Calculations on I-precovered Mo(110) (6.2 I per nm²) with adsorbed Si2H6 (slab area 1.12 × 10⁻¹⁴ cm² per cell) with RPBE//rev-vdW-DF2 (remark: the same calculation in rev-vdW-DF2 missed its lab check on clean surfaces; it may split as it lands) yield an adsorption energy (negative values indicate binding) of 0.22 eV. With HSE06-D3//r²SCAN+rVV10, we obtain for acetone adsorbed on hydroxylated α-Al2O3(0001), with 15.3 bridging OH per nm² (non-dissociative adsorption, θ = 0.73 nm⁻²) (remark: not checked against measurements) an E_ads (negative for stable adsorption) of -0.64 eV. Calculations on HfCl4 on 1 ML OH-capped Si(111) (one OH atop each top Si) (non-dissociative adsorption, θ = 0.87 nm⁻²) with RPA@PBEsol//r²SCAN+rVV10 (remark: not checked against measurements; an idealized termination) yield an E_ads (negative for stable adsorption) of -0.84 eV. With RPA@PBEsol//r²SCAN+rVV10, we obtain for H2S bound to hydroxylated monoclinic HfO2(-111), areal OH densities: terminal 2.3/nm², bridging 2.3/nm² (non-dissociative adsorption, θ = 0.76 nm⁻²) (remark: not checked against measurements) an E_ads (negative for stable adsorption) of -0.77 eV. With rev-vdW-DF2//r²SCAN+rVV10, we obtain for tris(N,N'-diisopropylformamidinato)yttrium adsorbed on α-cristobalite SiO2(101) with 4.9 single silanols per nm² (non-dissociative adsorption, θ = 0.61 nm⁻²) (remark: the same calculation in r2SCAN+rVV10 missed its lab check) an E_ads (negative for stable adsorption) of -1.00 eV. Calculations on CHCCHCHCCH adsorbed on Ru(10-11) with r²SCAN+rVV10//rev-vdW-DF2 (remark: the same calculation in rev-vdW-DF2 missed its lab check) yield an adsorption energy (negative values indicate binding) of -7.49 eV and a formation energy (reference species: CH4(g), H2(g)) of 5.11 eV. Calculations on AlCl3 on 1 ML H-capped Ge(111) (one H atop each top Ge) (non-dissociative adsorption, θ = 0.80 nm⁻²) with HSE06-D3//r²SCAN+rVV10 (remark: not checked against measurements; counts from the monomer, though the vapour can be largely dimers) yield an E_ads (negative for stable adsorption) of -0.92 eV. Calculations on AlCl3 adsorption on clean P4_2/mnm TiO2(110) (non-dissociative adsorption, θ = 0.87 nm⁻²) with r²SCAN+rVV10 (remark: not checked against measurements; depends on the slab's thickness; counts from the monomer, though the vapour can be largely dimers) yield an E_ads (negative for stable adsorption) of -2.61 eV. Calculations on CH4 adsorbed on Si-terminated NiSi2(111) with r²SCAN+rVV10//rev-vdW-DF2 (remark: the same calculation in rev-vdW-DF2 missed its lab check) yield an adsorption energy (negative values indicate binding) of -0.12 eV. Calculations on BH3 on a β-Si3N4(0001) substrate with NH2 and NH areal densities of 6.0 and 6.0 nm⁻², respectively (non-dissociative adsorption, θ = 0.67 nm⁻²) with r²SCAN+rVV10 (remark: not checked against measurements; counts from the monomer, though the vapour can be largely dimers) yield an E_ads (negative for stable adsorption) of -1.76 eV.